At the DFT (PBEsol) level, a neutral Sn-on-Ge antisite (next to 3 S and 3 Se) in SnGe2SSe2 in P3m1 (24-atom cell) (remark: doubtful: the k-points may have missed a band edge, or a crossing of bands) shows a computed gap between filled and empty levels of 0.149 eV.

According to r2SCAN+rVV10, Ti4Sn4AsSe15 in P3m1 has a computed gap between filled and empty levels of 0.000 eV.

At the PBE+D4 level, Se incorporated on the As sublattice (Se_As) in InAs (indium arsenide) in #44 (under +3% of biaxial strain in the (110) plane, 1 in 16) shows a computed gap between filled and empty levels of 0.000 eV.

At the LAK level, a neutral Ge vacancy in Ge3N4 in I-43d (28-atom cell) shows a computed gap between filled and empty levels of 0.954 eV.